First-principles data

[r²SCAN] In2Na4PSb (Amm2, #38): density = 3.764 g/cm³, mean distance to the nearest neighbour = 3.024 Å, lattice constant a = 5.620 Å, lattice constant b = 8.986 Å, lattice constant c = 8.288 Å, mean distance from the In site to its 4 nearest neighbours = 2.887 Å
[r²SCAN+D3(BJ)] ordered CdCl1.5Br0.5 (Pmm2, #25): density = 4.311 g/cm³, mean distance to the nearest neighbour = 2.612 Å, lattice constant a = 3.901 Å, lattice constant b = 5.309 Å, mean distance from the Cd site to its 4 nearest neighbours = 2.642 Å
[r²SCAN] Cu3S3SbTe (R3m, #160): density = 5.215 g/cm³, mean distance to the nearest neighbour = 2.353 Å, lattice constant a = 7.805 Å, lattice constant c = 9.709 Å, mean distance from S to its 4 nearest neighbours = 2.351 Å, mean distance from Te to its 4 nearest neighbours = 2.601 Å
[r²SCAN] MoPtTiV (F-43m, #216): density = 10.98 g/cm³, mean distance to the nearest neighbour = 2.675 Å, lattice constant a = 6.178 Å, mean distance from the Pt site to its 8 nearest neighbours = 2.675 Å
[r²SCAN] Ca6Bi3IBr2 (C2/m): density = 4.689 g/cm³, mean distance to the nearest neighbour = 3.164 Å, lattice constant a = 8.045 Å, lattice constant b = 13.92 Å, lattice constant c = 7.778 Å, β of the conventional cell = 110.2 °
[r²SCAN+D3(BJ)] In4S3Sb2 (P-3m1, #164): density = 5.953 g/cm³, mean distance to the nearest neighbour = 2.731 Å, lattice constant a = 3.957 Å, lattice constant c = 16.44 Å, mean distance from the In site to its first shell of neighbours = 2.770 Å
[r²SCAN] MgCd3TeS2Se (Pm): density = 4.698 g/cm³, mean distance to the nearest neighbour = 2.554 Å, lattice constant a = 6.987 Å, lattice constant b = 4.310 Å, lattice constant c = 7.421 Å, β of the conventional cell = 90.28 °
[r²SCAN] HfV3 (Fm-3m, #225): density = 9.002 g/cm³, mean distance to the nearest neighbour = 2.708 Å, lattice constant a = 6.253 Å, mean distance from the Hf site to its 8 nearest neighbours = 2.708 Å